First-principles data

[DFT (r2SCAN)] NaMo4S8 [R3m]: ΔEf = -1.0 eV atom⁻¹
[r2SCAN+rVV10] Pb2CuTeO6 [I4/m]: total magnetic moment per atom = 0.0 μ_B/atom
[hybrid DFT (HSE06)] Ra2MnO4 [Imm2]: HSE06 band gap reduction on ferromagnetic spin alignment = 1.09 eV, HSE06 electronic gap with all magnetic moments aligned parallel = 1.01 eV
[r2SCAN+U] K2CrReO6 [P63mc]: ΔEf = -2.1 eV atom⁻¹